Task: estimate the r²SCAN+rVV10, against HSE06's band edges result for a vanadium-for-Ga substitution in Ga₂Te₃ (Cc, No. 9).
Answer: acceptor ionisation energy (EA − EV) 0.79 eV, deepest defect energy level (above the VBM or below the CBM, whichever is closer) 0.56 eV and defect-related photoluminescence (PL) peak energy 0.60 eV

Task: estimate the DFT-r2SCAN result for a (011)-oriented surface of CaO₅Se₂ (Pbca, No. 61).
Answer: surface energy 0.48 J/m2